Calculations on SnAuPd6 (C2/m) with r²SCAN yield an absorptive part ε2 of the interband dielectric function averaged from 800 to 2500 nm of 35. Calculations on Hf3Rh4Si4 (Immm) with r²SCAN yield an absorptive part ε2 of the interband dielectric function averaged from 800 to 2500 nm of 22. Calculations on Zn5AuPd6 (Immm) with r²SCAN yield an absorptive part ε2 of the interband dielectric function averaged from 800 to 2500 nm of 22. With r²SCAN, we obtain for MoTiZr (Imma) an absorptive part ε2 of the interband dielectric function averaged from 800 to 2500 nm of 52.